Formula & Case & Functional & Remark & Log10 of the reverse rate constant in s⁻¹ (250 °C) \\
\hline
α-cristobalite SiO2(101) with 4.9 single silanols per nm² & reaction O-H* + HfCl4 → O-HfCl3* + HCl at a full inhibitor layer of (dimethylamino)trimethylsilane (bound by SiMe3(NMe2) + H* → SiC3H9* + C2H7N; 2.5 per nm²), 1.63 nm² cell, gas at 10 Pa & transition-state theory on r2SCAN+rVV10 & not checked against measurements; from a constrained structure, not a true saddle; the true top may be higher; with estimated vibrations & 12.4 \\